First-principles data

crystal, case, method, remark, result
amorphous HfO2 surface at a coverage of 6.7 F atoms per nm², "surface O atom (bonded to 2 Hf, and to Si of the adsorbate; 2.8 Å below the adsorbate-free surface's top heavy atom) beside intact adsorbed SiF4, surface concentration Γ = 0.84 nm⁻²", r2SCAN on r2SCAN+rVV10 geometries, "one small patch, and a learned potential made the glass; the surface is metastable, as it has a lower form; a bond of the surface opens", "Bader charge of O (ground state) -1.51 e; Bader charge of O (with the core hole, counting its charge) -0.88 e"
low-cristobalite SiO2 (101) facet terminated by single silanols at 4.9/nm², "surface O atom (bonded to Si, and to Sb of the adsorbate; 0.4 Å below the adsorbate-free surface's top heavy atom) beside the adsorbed product of the step O-SbCl2* + Sb(SiMe3)3 → O-SbCl(Sb(SiMe3)2)* + SiMe3Cl (earlier: SbCl3 binds at O-H and loses Cl as HCl), surface concentration Γ = 0.61 nm⁻²", r2SCAN on r2SCAN+rVV10 geometries, "the product may have lower forms; less sure, as electrons probably drifted into a level that the hole pulls down", "Bader charge of O (with the core hole, counting its charge) -0.87 e"